interstitial O near the interface of amorphous Al2O3 on amorphous InGa3Zn2O8, 4.4 Å into the amorphous InGa3Zn2O8 from interface 1, bonded to 1 In + 2 O at charge +2, bonded to 1 Ga + 1 In + 1 Zn at charge -2 by HSE06 (remark: one site in one model; its depth differs with its charge; this method missed its lab check) → effective correlation energy U (charge +1) 0.12 eV
H_i close to the Si(001)–Si3N4 boundary, z = 1.5 Å into a-Si3N4 (z = 0 at interface 2), nearest bonded atoms 1 N at q = +1 and 1 Si at q = -1 by HSE06 (remark: one site in one model; the H stays a proton, with its electrons on the stack's own atoms; its depth differs with its charge; this method missed its lab check) → effective correlation energy U (charge 0) -1.31 eV
germanium interstitial (Ge_i) in the vicinity of the interface between HfO2/SiO2 and Si0.75Ge0.25(001) coherently strained to silicon, 0.9 Å into the Si0.75Ge0.25 from interface 4, the lower (001) face of Si0.75Ge0.25 against SiO2, bonded to 3 O at charge +2, bonded to 2 Si at charge -1 by HSE06 (remark: one site in one model; its depth differs with its charge; this method missed its lab check) → effective correlation energy U (charge +1) -0.03 eV
hafnium on the silicon site near the interface of o-Hf0.5Zr0.5O2(100) on a-SiO2, distance to interface 2 = 1.2 Å, in a-SiO2, O coordination number 4 by r2SCAN (remark: one site in one model; its rebonding leaves an atom further out short of a bond; involves a charge at which the stack's own anions bond to each other; the same calculation in HSE06 missed its lab check) → effective correlation energy U (charge +1) -0.23 eV
interstitial C close to the interfaces between SiO2 and both polar basal faces of 4H-SiC (model 3), interface 1, 4H-SiC(0001) (Si face) against a-SiO2, site 4.8 Å into the SiO2, nearest neighbours 1 O + 1 Si for charge +2 and 1 O + 2 Si for charge -2 by TASK (remark: one site in one model; includes a wider rearrangement of the stack; the defect moves or rebonds away from this site; its depth differs with its charge; the same calculation in HSE06 missed its lab check) → effective correlation energy U (charge +1) -1.18 eV, effective correlation energy U (charge 0) 4.70 eV
oxygen vacancy (V_O) close to the interface of indium-terminated InP(001) with Al2O3, 3.3 Å into the amorphous Al2O3 from interface 2, the lower cation-terminated (001) face of InP against Al2O3, at a site bonded to 3 Al by HSE06 (remark: one site in one model; a nearby site is lower; a lower state of another sort isn't counted; includes a wider rearrangement of the stack; a lower structure may be missing; this method missed its lab check) → effective correlation energy U (charge +1) -1.18 eV
O vacancy in the vicinity of the a-HfO2/a-La2O3 interface, mixed Hf/La coordination (1 Hf, 3 La), 0.5 Å inside a-La2O3 from interface 1 by HSE06 (remark: one site in one model; this method missed its lab check) → effective correlation energy U (charge 0) 0.61 eV, effective correlation energy U (charge -1) 0.27 eV
Si vacancy near the HfSiO4/Si(001) interface, HfSiO4/Si(001) interface 1 at the upper face of the Si, 8.6 Å deep in Si, site with Si coordination number 4 by r2SCAN (remark: one site in one model; the defect moves or rebonds away from this site; not converged with the cell's size; the same calculation in HSE06 missed its lab check) → effective correlation energy U (charge 0) 0.35 eV, effective correlation energy U (charge -1) 0.39 eV, effective correlation energy U (charge -2) 0.79 eV
interstitial Si near the interface of SiO2 on Si3N4, 2.3 Å into the amorphous Si3N4 from interface 1, bonded to 2 N at charge +2, bonded to 1 N + 3 Si at charge -2 by r2SCAN (remark: one site in one model; includes a wider rearrangement of the stack; the defect moves or rebonds away from this site; not converged with the cell's size; the same calculation in HSE06 missed its lab check) → effective correlation energy U (charge -1) 0.16 eV
interstitial H near SiO2 on Si-strained Si0.75Ge0.25(001), site in a-SiO2 at 0.6 Å from interface no. 1, coordinated by 1 Si in the +1 state and by 1 Si in the -1 state by HISS (remark: one site in one model; includes a wider rearrangement of the stack; its rebonding leaves an atom further out short of a bond; the same calculation in HSE06 missed its lab check) → effective correlation energy U (charge 0) 0.50 eV
V_N near the interfaces of Si3N4 on polar-terminated Al0.25Ga0.75N, 1.5 Å into a-Si3N4 from interface 1, where Si3N4 meets the metal-polar (0001) face of Al0.25Ga0.75N, neighbours: 1 Ga, 2 Si by r2SCAN (remark: one site in one model; the defect moves or rebonds away from this site; not converged with the cell's size; the same calculation in HSE06 missed its lab check) → effective correlation energy U (charge 0) -0.46 eV
regular O atom (as a self-trapping site) near the interface of amorphous HfO2 on amorphous InGaZn4O7, distance to interface 1 = 3.7 Å, in a-HfO2, Hf coordination number 2 by TASK (remark: one site in one model; the same calculation in HSE06 missed its lab check) → effective correlation energy U (charge +1) 0.06 eV
Si vacancy near the interface of nitrided SiO2 on Si(110), d = 8.4 Å into Si from interface 1, 4 bonded Si neighbours by TASK (remark: one site in one model; the same calculation in HSE06 missed its lab check) → effective correlation energy U (charge +1) 0.22 eV, effective correlation energy U (charge 0) 0.76 eV, effective correlation energy U (charge -1) 0.00 eV
missing O atom near the interface of a HfO2 film on GaN(0001), 0.8 Å deep in a-HfO2 on Ga-face GaN (0001), interface 1, 1 Ga + 2 Hf neighbours by HSE06 (remark: one site in one model; includes a wider rearrangement of the stack; not converged with the cell's size; a lower structure may be missing; this method missed its lab check) → effective correlation energy U (charge +1) -0.01 eV
Zn_Si point defect close to the interface of amorphous SiO2 on amorphous InGaZnO4, distance to interface 1 = 1.0 Å, in a-SiO2, O coordination number 4 by TASK (remark: one site in one model; includes a wider rearrangement of the stack; involves a charge at which the stack's own anions bond to each other; not converged with the cell's size; the same calculation in HSE06 missed its lab check) → effective correlation energy U (charge +1) 0.98 eV, effective correlation energy U (charge 0) -1.68 eV
N dangling bond bonded to two Si and one Ga, close to the interface of Si3N4 on polar GaN faces, depth 1.3 Å in a-Si3N4 from interface 1 with the Ga face (0001) of GaN by TASK (remark: one site in one model; the carrier is trapped on other atoms nearby; involves a charge at which the stack's own anions bond to each other; the same calculation in HSE06 missed its lab check) → effective correlation energy U (charge 0) 0.10 eV
Al vacancy near the heterointerface of Al0.5Ga0.5N grown pseudomorphically on GaN(0001), 6.0 Å into Al0.5Ga0.5N from interface 2, N-face GaN (000-1) / Al0.5Ga0.5N, 4-fold N coordination by TASK (remark: one site in one model; a broken-symmetry spin state; the same calculation in HSE06 missed its lab check) → effective correlation energy U (charge 0) 0.84 eV
interstitial-type O defect near the boundary of non-crystalline HfO2 on non-crystalline InGaZnO4, 0.0 Å into amorphous HfO2 from interface 1, bonded to 2 O at charge +2 and to 1 Ga + 1 Hf + 1 Zn at charge -2 by TASK (remark: one site in one model; includes a wider rearrangement of the stack; the defect moves or rebonds away from this site; the same calculation in HSE06 missed its lab check) → effective correlation energy U (charge 0) 1.51 eV
As vacancy near the heterointerface of In0.5Al0.5As grown pseudomorphically on In0.5Ga0.5As(001), distance into In0.5Ga0.5As from interface 1: 6.6 Å, first coordination shell of 2 Ga and 2 In by HISS (remark: one site in one model; the same calculation in HSE06 missed its lab check) → effective correlation energy U (charge +2) -0.57 eV, effective correlation energy U (charge +1) 1.39 eV
arsenic vacancy (V_As) close to the interface of indium-terminated InAs(001) with HfO2, 5.0 Å deep in InAs, measured from interface 1 (upper cation-terminated (001) face of InAs against HfO2), 4 In neighbours by r2SCAN (remark: one site in one model; the same calculation in HSE06 missed its lab check) → effective correlation energy U (charge +2) -0.56 eV, effective correlation energy U (charge +1) 0.97 eV, effective correlation energy U (charge 0) -0.26 eV, effective correlation energy U (charge -1) 0.57 eV
a Si vacancy near the interface of SiO2 on relaxed Si0.5Ge0.5(001), 0.8 Å into the Si0.5Ge0.5 from interface 2, at a site bonded to 1 Ge + 2 O + 1 Si by TASK (remark: one site in one model; includes a wider rearrangement of the stack; the same calculation in HSE06 missed its lab check) → effective correlation energy U (charge +1) 0.16 eV
interstitial-type O defect near the boundary of non-crystalline HfO2 on non-crystalline In2O3, 0.0 Å into amorphous HfO2 from interface 1, bonded to 1 Hf + 2 O at charge +2 and to 2 Hf + 1 In at charge -2 by r2SCAN (remark: one site in one model; not converged with the cell's size; the same calculation in HSE06 missed its lab check) → effective correlation energy U (charge +1) 0.13 eV, effective correlation energy U (charge 0) 1.06 eV, effective correlation energy U (charge -1) -0.60 eV
O vacancy near the a-Al2O3/monolayer-WSe2 interface, distance to interface 1 = 2.1 Å, in a-Al2O3, Al coordination number 3 by HSE06+D3(BJ) (remark: one site in one model; not converged with the cell's size; a lower structure may be missing; this method missed its lab check) → effective correlation energy U (charge +1) -0.83 eV
an O vacancy near the interface of orthorhombic HfO2(100) on amorphous SiO2, 3.0 Å into the orthorhombic HfO2 from interface 2, at a site bonded to 4 Hf by HISS (remark: one site in one model; the same calculation in HSE06 missed its lab check) → effective correlation energy U (charge 0) 1.41 eV, effective correlation energy U (charge -1) -0.26 eV